Computed values

We ran r²SCAN on Sn2SSe in Cm (remark: doubtful: it includes the strain energy of another functional's geometry) and found that its relative energy E_rel (reference: Pmn21 ordering) is -0.257 meV per atom.
When YInN2 in P4/nmm is calculated with GGA-PBEsol (remark: doubtful: it includes the strain energy of another functional's geometry), the heat of formation is -0.85 eV/atom.
When AgLiO in P4/mmm is calculated with SevenNet-0 (machine-learned potential), the mean atomic volume is 12.3 Å³ per atom.
We ran GGA-PBE on Sc2AlBiO6 in R3 (lattice fixed to that of Sc2TiBiO6) and found that its mean nearest-neighbour (NN) spacing is 2.053 angstrom and its avg. NN distance at the Al site (6 neighbors) is 2.007 angstrom.
We ran GGA-PBE on TaRu in P4/mmm and found that its DOS within ~0.2 eV of EF is 1.013 states/eV per atom and its average Fermi velocity is 4.788 10⁵ m/s.
We ran LDA on SiCu3 in Pm-3m (lattice fixed to that of PtCu3) and found that its calculated electronic band gap is 0.00 eV.
When β-Ge3N4 in P6_3/m (uniaxial strain ε = +1.2% along [1-100]) is calculated with GGA-PBEsol, the conduction-band effective mass is 0.25 m_e.
When Si2GeO6 in C222 is calculated with GGA-PBEsol, the mean atomic volume is 14.6 Å³ per atom.
We ran GFN1-xTB (tight binding) on GaAlP2 in P3m1 (uniaxial [0001] strain of +1%, laterally clamped) and found that its E(ε) − E(0) is 0.981 meV per atom and its uniaxial stress (tension positive) is 1.412 GPa.
We ran GGA-PBEsol on Co3PdGe4 in Pm and found that its DOS within ~0.2 eV of EF is 0.444 states/eV per atom.
When HfTa in Cmmm is calculated with GGA-PBEsol, the mean atomic volume is 19.2 Å³ per atom.
We ran optB88-vdW on GeSi3O8 in Immm and found that its calculated electronic band gap is 3.97 eV.